Computed values

Crystal  Symmetry  System  Functional  Remark  Result  measured
Sc4ZnAs4S  R3m  -  AM05  doubtful: it includes the strain energy of another functional's geometry  formation energy -0.8 eV/atom  -
GdGaAl3  Fmm2  -  DFT-PBEsol  -  density of states within about 0.4 eV of the Fermi level 0.772 states/eV per atom; spin polarisation near the Fermi level -42.59 %; highest zone-centre vibration of the computed cell 391.7 cm⁻¹; largest spin moment on one atom 6.947 μB  -
IrBa2O4  I4/mmm  +1% biaxial strain in the (110) plane  DFT-HSE06  -  lowest optical phonon at the zone centre (negative if imaginary) 89.14 cm⁻¹  -
NaRb2AsBr2Cl4  I4/mmm  -  MS-B86bl  -  volume 32 Å³/atom  -
VZrHf2N4  Pmmm  -  DFT-PBEsol  -  density of states within about 0.2 eV of the Fermi level 0.441 states/eV per atom; spin polarisation near the Fermi level 18.77 %; shear modulus (Hill average) 160.6 GPa; Young's modulus (Hill average) 401.8 GPa; largest spin moment on one atom 1.029 μB; Poisson's ratio (Hill average) 0.251  -
InSiTe3  C2/m  -  DSH  -  computed smallest direct gap 1.351 eV  -
Ga2In2AsP2Sb  P2  at 1 GPa  DFT-r2SCAN  without LO-TO splitting  highest zone-center phonon frequency 319 cm-1  -
zinc-blende aluminum monophosphide  -  +1.5% shear strain between [110] and [001]  HISS  -  computed smallest direct gap 4.646 eV  unstrained AlP (cubic, F-43m): smallest direct gap 3.6 eV (4.2 K, at Γ point)